bare RuAl(110) surface, C atom (bonded to 3 H and S) of intact adsorbed MeSH, θ = 1.00 nm⁻² by r2SCAN on r2SCAN+rVV10 geometries (remark: at best metastable, as a reacted form is lower) => Bader atomic charge q(C) in the electronic ground state -0.10 e, q_Bader(C) with the core hole (hole charge included) -1.11 e, core-hole-induced increase in the adsorbate's Bader electron count (overestimates CT) 0.70
gaseous Ni(allyl)2, name: bis(allyl)nickel by ωB97M-V//ωB97X-D3(BJ) => energy of the optimised cation relative to the vertically ionised molecule -0.06 eV
amorphous SiO_x (x = 1.5) in a supercell of composition Si₄₄O₆₆, reaction Si-O + HF → Si-F + H-O of one molecule with one Si-O bond, attack on Si bonded to 3 O and 1 Si at one representative 1.63 Å bond, leaving O bonded to 2 Si, 137° bond angle at that O by r2SCAN+rVV10 (remark: this method missed its lab check on reaction energies; the glass is a bond-switching model) => reaction Gibbs energy at 25 °C and 1 bar partial pressure of each gas 0.84 eV, reaction Gibbs energy at 400 °C and 1 bar partial pressure of each gas 1.40 eV, reaction Gibbs energy at 900 °C and 1 bar partial pressure of each gas 2.13 eV
amorphous In-Ga-Zn oxide (In:Ga:Zn = 1:3:2), O atom (bonded to 2 Ga and 1 Zn; 2.48 Å from the defect) at an O vacancy holding one H (charge -1; as H on metal; the missing O was bonded to 1 In and 3 Ga; nearest metals Ga at 1.8 Å, Ga at 2.2 Å, In at 2.2 Å, Ga at 2.4 Å and Ga at 3.0 Å) by r²SCAN (remark: not checked against measurements; a learned potential made the glass; metals trap two of the electrons, and in HSE06 such forms are almost never as stable as charge +1; includes a lasting rearrangement of the glass; without the cell's charged background, about 0.2 eV higher per unit of positive charge; with the core hole its sign may differ) => initial-state O 1s binding energy relative to the average for oxygen in the defect-free film 0.00 eV, initial-state O 1s core-level shift (CLS) from the same atom's binding energy in the pristine structure 0.12 eV